Calculated properties

AM05 gives Cd$_2$GeTe$_4$ (I$\bar{4}$2m) an electron effective mass of 0.15 m_e.

TM predicts that Mn3Al3SiGe2 (Fmm2) has an electron effective mass of 1.01 m_e.

DFT (PBEsol) gives Ba$_2$NiF$_6$ (P$\bar{3}$m1) (remark: doubtful) an electron effective mass of 4.55 m_e.

BEEF-vdW gives FrLiMgTe$_2$ (I$\bar{4}$m2) an electron effective mass of 0.20 m_e.

DFT (PBEsol) gives CaZrNb$_2$O$_8$ (I$\bar{4}$m2) an electron effective mass of 0.82 m_e.

r2SCAN meta-GGA gives Ba$_2$PoMnO$_6$ (Fm$\bar{3}$m) (remark: not the ground state; doubtful) an electron effective mass of 0.31 m_e.

DFT (PBEsol) predicts that CaPb$_2$SnTeS$_3$ (Pm) (remark: doubtful: the gap is so narrow that the bands may be inverted) has an electron effective mass of 0.24 m_e.

HISS gives half-Heusler NaCdAs an electron effective mass of 0.04 m_e.

EV93 gives ordered K$_{0.5}$Na$_{0.5}$HgBr$_3$ (R$\bar{3}$) an electron effective mass of 0.58 m_e.

DFT (PBEsol) predicts that Ti$_3$Pd$_4$Sb$_4$ (I$\bar{4}$2m) has an electron effective mass of 0.81 m_e.

r2SCAN meta-GGA predicts that Bi4AlGa3O12 (P2) has an electron effective mass of 0.36 m_e.

BEEF-vdW gives NaLi2Ba3SbBi2 (Amm2) an electron effective mass of 0.19 m_e.